Calculated properties

## α-cristobalite SiO2(101) with a single-silanol density of 4.9 nm⁻², band of the O-H stretch of weakly hydrogen-bonded OH bonded to Si (2 modes per cell) at the reacting site before the step O-HfCl3* + H2O2 → O-HfCl2(OOH)* + HCl (earlier: HfCl4 binds at O-H and loses Cl as HCl), 1.6 nm² cell
r2SCAN+rVV10 results
remark: such values missed their lab check in r2SCAN+rVV10
intensity-weighted ⟨ν̃_harm⟩: 3780 cm^-1
harmonic frequency ω of the deuterated analog (D for H): 2754 cm^-1